Computed values

We ran CCSD(T)//ωB97X-D3(BJ) on the gas-phase bond fission of CH2OH yielding HOCH + H (parent molecule: hydroxymethyl radical) (remark: not checked against measurements) and found that its bond dissociation energy at 0 K is 3.46 eV. When the reaction SiH2Cl* + H* → SiH2* + HCl(g) (elimination from an adsorbed fragment; the group's Cl leaves with the other site's H) at two neighbouring atoms of a step's edge (Si-SiH2Cl and Si-H) on otherwise hydrogen-covered silicon (001)-(2×1) surface with SB steps in the nonrebonded configuration (4.73 nm² cell) is calculated with r2SCAN+rVV10, the Cl-H distance at the transition state (a bond that the reaction forms) is 1.43 Å, the Si-Cl distance at the transition state (a bond that the reaction breaks) is 3.82 Å, the Si-H distance at the transition state (a bond that the reaction breaks) is 1.98 Å and the lower bound on the transition state's imaginary frequency is 37 cm-1. We ran PBE0-D3(BJ)//ωB97X-D3(BJ) on gaseous CoCp(CNMe)⁺ (quartet, cation of: (cyclopentadienyl)(methyl isocyanide)cobalt) (remark: the doublet is spin-contaminated, so the true gap may differ much) and found that its electronic energy of the doublet relative to the quartet is 0.42 eV. We ran HSE06 ΔSCF on r2SCAN geometries on an O atom (neighbours Ga at 1.83 Å (which has 4 O), Zn at 1.88 Å (3 O), Zn at 1.90 Å (3 O); 3.32 Å from the defect) at an O vacancy holding one H (charge +1; as H on metal; the missing O was bonded to 1 In and 2 Zn; nearest metals Zn at 1.8 Å, In at 2.2 Å, Zn at 2.9 Å, Ga at 3.1 Å and Ga at 3.2 Å) in low-density non-crystalline InGaZnO4 (mass density 5.24 g/cm³) (remark: not checked against measurements; a learned potential made the glass; without the cell's charged background, about 0.2 eV higher per unit of positive charge) and found that its core-level O 1s binding-energy shift (relative to its element's mean in the defect-free film) is 0.94 eV. We ran r2SCAN+rVV10//rev-vdW-DF2 on W(110) with adsorbed CO (remark: the same calculation in rev-vdW-DF2 missed its lab check on binding energies) and found that its harmonic free energy of adsorption at 10 Pa (200 °C) is -1.16 eV, its harmonic free energy of adsorption at 10 Pa (300 °C) is -0.92 eV and its harmonic free energy of adsorption at 10 Pa (400 °C) is -0.68 eV. When the gas-phase dissociation TiOBr2 → TiBr2 + O is calculated with PBE0-D3(BJ)//ωB97X-D3(BJ) (remark: not checked against measurements), the bond dissociation energy at 0 K is 6.27 eV. We ran harmonic transition-state theory on rev-vdW-DF2 on the reaction acac* + N2H4* → Hacac* + NH2NH* on Rh(111) (Hacac: acetylacetone (enol), acac: acetylacetonate) (remark: this method missed its lab check on barriers; a lower minimum lies just before the saddle) and found that its log10 of the forward rate constant in s⁻¹ (200 °C, per site at unit coverages) is 10.4, its log10 of the forward rate constant in s⁻¹ (300 °C, per site at unit coverages) is 10.7 and its log10 of the forward rate constant in s⁻¹ (400 °C, per site at unit coverages) is 10.9. When an adlayer of atomic N on Si/Ti-terminated C54-TiSi2(131) (axes a < b < c) (1.11 nm² cell) is calculated with harmonic free energies on optB88-vdW//rev-vdW-DF2 (remark: not checked against measurements; rough, and ignores reactions; a lower bound, as no denser layer was counted), the equilibrium coverage (200 °C, under 10 Pa of N2) is 16.3 per nm², the equilibrium coverage (300 °C, under 10 Pa of N2) is 16.3 per nm² and the equilibrium coverage (400 °C, under 10 Pa of N2) is 16.3 per nm².